{"compound": "silver gallium diselenide", "space_group": "P3m1", "lab value": "AgGaSe2 (chalcopyrite, I-42d): density 5.84 g/cm³ (X-ray)", "method": "HSE06", "ρ [g/cc]": 6.341, "mean nearest-neighbor separation [angstrom]": 2.579, "a [angstrom]": 3.770, "length of lattice vector c [angstrom]": 7.140, "average distance from the Ga site to its 6 nearest neighbors [angstrom]": 2.606}